First-principles data

WC predicts that CaO (space group Pm-3m) (remark: doubtful: it includes the strain energy of another functional's geometry) has an E − E$_{rocksalt}$ of 460.8 meV atom⁻¹. DFT-PBEsol gives zinc-blende MgO an E − E$_{rocksalt}$ of 151.3 meV atom⁻¹. DFT (r2SCAN) gives cubic SrO (space group No. 221) an E − E$_{rocksalt}$ of 380.7 meV atom⁻¹. RPA@r2SCAN gives BaO (space group P63/mmc) (started as wurtzite) an E − E$_{rocksalt}$ of 58.18 meV atom⁻¹.